{"compound": "tetragonal PdBi2", "space_group": "I4/mmm, tetragonal", "system": "spin-orbit: if heavy", "method": "Ziman's formula (on r2SCAN's electron-phonon coupling, with PBEsol's spin-orbit correction)", "temperature coefficient of the phonon-limited resistivity at 300 K (r2SCAN, with any spin-orbit correction) [% per K]": 0.336}